With DFT (PBEsol), we obtain for the point defect Va_Zr× in ZrO2 (Ccce, No. 68) (biaxially strained by +2% in the (110) plane, supercell of 24 atoms, zirconium-rich) a defect formation enthalpy ΔH_f of 16.41 eV. With PET-OMAD-S (machine-learned potential), we obtain for the point defect Va_W× in tetragonal WSi2 (supercell of 27 atoms, under tungsten-rich conditions) a defect formation enthalpy ΔH_f of 3.42 eV.